{"compound": "potassium dichloroiodate", "space_group": "C2/c", "method": "DFT (PBEsol)", "computed band gap [eV]": 2.2}
{"compound": "LaTa2Ge2C", "space_group": "P4/mmm", "method": "r2SCAN meta-GGA", "computed band gap [eV]": 0.0}